Calculated properties

formula	system	functional	remark	result
free-standing (110) slab of polar orthorhombic (Pca21) Hf$_{0.5}$Zr$_{0.5}$O$_{2}$ with 8 cation layers	[001] polar axis, Hf and Zr on alternating atomic planes, H$_{2}$O adsorbed on both surfaces at 5 per 37 Å² each	r2SCAN+rVV10	not checked against measurements	cation sublattice layer spacing L1–L2 (L1 at the surface, both faces averaged) 1.613 Å; cation sublattice layer spacing L2–L3 (L1 at the surface, both faces averaged) 2.036 Å; cation sublattice layer spacing L3–L4 (L1 at the surface, both faces averaged) 1.601 Å; cation sublattice layer spacing L4–L5 (L1 at the surface, both faces averaged) 2.043 Å
free-standing (11-20) film of 8 cation layers cut from hexagonal (P-3m1) La2O3	indexing cell: 3.9 × 3.9 × 6.1 Å, adsorbates: none	r2SCAN+rVV10	not checked against measurements	cation sublattice layer spacing L1–L2 (L1 at the surface, both faces averaged) 1.859 Å; cation sublattice layer spacing L2–L3 (L1 at the surface, both faces averaged) 2.016 Å; cation sublattice layer spacing L3–L4 (L1 at the surface, both faces averaged) 1.952 Å; cation sublattice layer spacing L4–L5 (L1 at the surface, both faces averaged) 1.975 Å
a free-standing (100) film of 6 cation layers cut from θ (C2/m) Al2O3	indexed on a 11.8 × 2.9 × 5.6 Å cell, 2×1 cell, with 2 × (O replaced by NH) on each face per 33 Å² cell	r2SCAN+rVV10	not checked against measurements	cation sublattice layer spacing L1–L2 (L1 at the surface, both faces averaged) 2.848 Å; cation sublattice layer spacing L2–L3 (L1 at the surface, both faces averaged) 2.853 Å; cation sublattice layer spacing L3–L4 (L1 at the surface, both faces averaged) 2.842 Å
a free-standing (110) film of 3 cation layers cut from rutile (P42/mnm) SnO2	bare	r2SCAN+rVV10	not checked against measurements	cation sublattice layer spacing L1–L2 (L1 at the surface, both faces averaged) 3.396 Å
t-HfO$_{2}$ (001) slab in vacuum (P42/nmc, 6 cation layers)	indexing cell 3.6 × 3.6 × 5.2 Å, biaxial strain: +3%, adsorbates: none, symmetry: constrained	r2SCAN+rVV10	not checked against measurements; keeps its phase only while its symmetry is held	cation sublattice layer spacing L1–L2 (L1 at the surface, both faces averaged) 2.583 Å; cation sublattice layer spacing L2–L3 (L1 at the surface, both faces averaged) 2.574 Å; cation sublattice layer spacing L3–L4 (L1 at the surface, both faces averaged) 2.566 Å
t-ZrO$_{2}$ (001) slab in vacuum (P42/nmc, 8 cation layers)	Miller indices based on a 3.6 × 3.6 × 5.2 Å unit cell, relaxed in-plane lattice constants, areas taken before relaxation, unpassivated	r2SCAN+rVV10	not checked against measurements; the film left that phase as it relaxed, and what it became depends on the search	cation sublattice layer spacing L1–L2 (L1 at the surface, both faces averaged) 2.482 Å; cation sublattice layer spacing L2–L3 (L1 at the surface, both faces averaged) 2.748 Å; cation sublattice layer spacing L3–L4 (L1 at the surface, both faces averaged) 2.467 Å; cation sublattice layer spacing L4–L5 (L1 at the surface, both faces averaged) 2.737 Å
(110)-cut slab of B1-MgO (Fm-3m) with 10 cationic layers and vacuum on both sides	2×2 slab model with a 50 Å² cross section, 1 H$_{2}$O added to each of its two faces	r2SCAN+rVV10	not checked against measurements	cation sublattice layer spacing L1–L2 (L1 at the surface, both faces averaged) 1.354 Å; cation sublattice layer spacing L2–L3 (L1 at the surface, both faces averaged) 1.540 Å; cation sublattice layer spacing L3–L4 (L1 at the surface, both faces averaged) 1.458 Å; cation sublattice layer spacing L4–L5 (L1 at the surface, both faces averaged) 1.490 Å; cation sublattice layer spacing L5–L6 (L1 at the surface, both faces averaged) 1.473 Å
a free-standing (001) film of 6 cation layers cut from brookite (Pbca) TiO2	indexed on a 9.2 × 5.4 × 5.1 Å cell, with 2 × (O replaced by 2 F) on each face per 50 Å² cell	r2SCAN+rVV10	not checked against measurements	vertical distance from cation layer 1 to cation layer 2, counted from the face where the vacuum level is higher 2.578 Å; vertical distance from cation layer 2 to cation layer 3, counted from the face where the vacuum level is higher 2.557 Å; vertical distance from cation layer 3 to cation layer 4, counted from the face where the vacuum level is higher 2.554 Å; vertical distance from cation layer 4 to cation layer 5, counted from the face where the vacuum level is higher 2.558 Å; vertical distance from cation layer 5 to cation layer 6, counted from the face where the vacuum level is higher 2.573 Å
free-standing (0001) film of 4 cation layers cut from layered hexagonal (P63/mmc) AlN	indexing cell: 3.3 × 3.3 × 4.1 Å, adsorbates: none	r2SCAN+rVV10	not checked against measurements	cation sublattice layer spacing L1–L2 (L1 at the surface, both faces averaged) 2.000 Å; cation sublattice layer spacing L2–L3 (L1 at the surface, both faces averaged) 2.083 Å
a free-standing (100) film of 4 cation layers cut from α-PbO2-type (Pbcn) GeO2	indexed on a 4.3 × 5.3 × 4.8 Å cell, bare	r2SCAN+rVV10	not checked against measurements	cation sublattice layer spacing L1–L2 (L1 at the surface, both faces averaged) 2.119 Å; cation sublattice layer spacing L2–L3 (L1 at the surface, both faces averaged) 2.142 Å
a free-standing (0001) film of 4 cation layers cut from layered hexagonal (P63/mmc) GaN	indexed on a 3.3 × 3.3 × 4.7 Å cell, bare	r2SCAN+rVV10	not checked against measurements	vertical distance from cation layer 1 to cation layer 2, counted from the face where the vacuum level is higher 2.249 Å; vertical distance from cation layer 2 to cation layer 3, counted from the face where the vacuum level is higher 2.391 Å; vertical distance from cation layer 3 to cation layer 4, counted from the face where the vacuum level is higher 2.248 Å
free-standing α-Ga$_{2}$O$_{3}$(11$\bar{2}$0) slab (corundum, R$\bar{3}$c) with 6 cation layers	reference cell for hkl: 5.0 × 5.0 × 13.4 Å, adsorbate loading per face: 4 H$_{2}$O per 39 Å²	r2SCAN+rVV10	not checked against measurements; some molecules are loosely bound and turn easily; sensitive to the arrangement of H	vertical distance from cation layer 1 to cation layer 2, counted from the face where the vacuum level is higher 2.505 Å; vertical distance from cation layer 2 to cation layer 3, counted from the face where the vacuum level is higher 2.490 Å; vertical distance from cation layer 3 to cation layer 4, counted from the face where the vacuum level is higher 2.494 Å; vertical distance from cation layer 4 to cation layer 5, counted from the face where the vacuum level is higher 2.490 Å; vertical distance from cation layer 5 to cation layer 6, counted from the face where the vacuum level is higher 2.505 Å